Computed values

Crystal, Space group, System, Functional, Result
Cs2ScH2P2O6Cl, P-3m1, -, r²SCAN, volume 18.5 Å³/atom
lanthanum aluminum nitride LaAlN2, P31, -, HSE06, formation energy -1.43 eV/atom
BeSi3B21P3, Pm, -, HSE06, calculated least direct gap 2.35 eV
nickel gallium germanide Ni2GaGe, Fm-3m, spin-orbit: if heavy, isotropic Eliashberg theory in r2SCAN, superconducting temperature by isotropic Eliashberg theory 4.2 K